Compound & Symmetry & Case & Theory & Remark & Result \\
\hline
chalcopyrite AgGaTe2 & - & - & Hartree-Fock+SOC & - & Γ-point frequency of the computational cell's topmost phonon branch 207.7 1/cm \\
CdCl2 & R-3m, no. 166 & - & HSE06+D3(BJ) & - & Γ-point frequency of the computational cell's topmost phonon branch 246.0 1/cm \\
MgSe3Si & R-3, no. 148 & - & SevenNet-0 (machine-learned potential) & - & Γ-point frequency of the computational cell's topmost phonon branch 346.7 1/cm \\
MgSc2Ti & Cmmm, no. 65 & - & PET-MAD-S 1.6 (machine-learned potential) & - & Γ-point frequency of the computational cell's topmost phonon branch 226.9 1/cm \\
Cs2F6KMo & Fm-3m, no. 225 & - & PBEsol & - & Γ-point frequency of the computational cell's topmost phonon branch 524.3 1/cm \\
Br3I2In4Tl & Imm2, no. 44 & - & PET-MAD-S 1.6 (machine-learned potential) & - & Γ-point frequency of the computational cell's topmost phonon branch 104.4 1/cm; ΔE_mix vs. Immm TlIn4I5 and Immm TlIn4Br5 6.915 meV/atom \\
CaMgTe2 & P4/mmm, no. 123 & - & PBEsol & - & Γ-point frequency of the computational cell's topmost phonon branch 203.8 1/cm; ΔE_mix vs. Fm-3m CaTe and Fm-3m MgTe 46.58 meV/atom \\
AgInSe3Zn & Cm, no. 8 & - & PBEsol & doubtful: it relaxed to a cell whose proportions differ from the given one's by over 8% & Γ-point frequency of the computational cell's topmost phonon branch 227.1 1/cm \\
GaIn3N4 & P-43m, no. 215 & - & PBEsol & - & Γ-point frequency of the computational cell's topmost phonon branch 596.0 1/cm; ΔE_mix vs. F-43m GaN and F-43m InN 30.02 meV/atom \\
Ba2CrO6Ta & Fm-3m, no. 225 & - & HSE06 & not the ground state & Γ-point frequency of the computational cell's topmost phonon branch 813.8 1/cm; max. atomic spin moment ms 2.609 μ_B \\
AlIn3Te4 & I422 & - & PET-OMat-S (machine-learned potential) & - & Γ-point frequency of the computational cell's topmost phonon branch 177.4 1/cm \\
AgMnInS3 & P1 & +2% biaxial strain in the (001) plane, other dimensions held & PBEsol & - & Γ-point frequency of the computational cell's topmost phonon branch 317.4 1/cm; max. atomic spin moment ms 4.040 μ_B; E(ε) − E(0) 7.215 meV/atom; mean biaxial stress (tension positive) 2.483 GPa \\
AsGa3InSb3 & Pm, no. 6 & - & r2SCAN & - & Γ-point frequency of the computational cell's topmost phonon branch 244.5 1/cm; ΔE_mix vs. Pm InGa3Sb4 and Pm InGa3As4 -3.850 meV/atom \\
gahnite (Al2O4Zn) & - & - & PBEsol & - & Γ-point frequency of the computational cell's topmost phonon branch 751.4 1/cm \\
AgHfLi2NaS4 & P-42m, no. 111 & - & r2SCAN & - & Γ-point frequency of the computational cell's topmost phonon branch 436.6 1/cm; ΔE_mix vs. P-43m NaAg3HfS4 and P-43m NaLi3HfS4 -6.589 meV/atom \\
Al2As2GaP & Imm2, no. 44 & - & PBEsol & - & Γ-point frequency of the computational cell's topmost phonon branch 423.5 1/cm \\